Calculations on wurtzite beryllia (No. 186) (at 5 GPa) with PBE yield a theoretical electronic band gap of 7.89 eV. In the lab, BeO (P63mc) at ambient pressure shows a band gap of 10.6 eV.